Task: estimate the HSE06 result for the sulfur vacancy (V_S) in Ge2P2S6 (space group No. 7) (site 2a at 0.97 0.23 0.55) (remark: further charges may be stable).
Answer: transition level above valence band (-1/-2) 2.47 eV and transition level below conduction band (-1/-2) 0.42 eV

Task: estimate the r²SCAN result for the (001) face of CrB-type ZrPd (ZrPd termination above ZrPd).
Answer: surface energy 1.8 J/m2

Task: estimate the HSE06 result for the (110) surface of Cs3CdCl5 (space group I4/mcm) (ending in half a plane of Cs2Cl2 over CsCl2, from the bulk band edges).
Answer: ionization potential 6.8 eV

Q: What does r²SCAN give for the (001) face of BeGeP2 (space group No. 122) (a half-occupied layer of P termination above BeGe)?
A: The empty surface states below conduction bottom is 0.44 eV and the tensile surface stress averaged over directions is 1.0 N/m.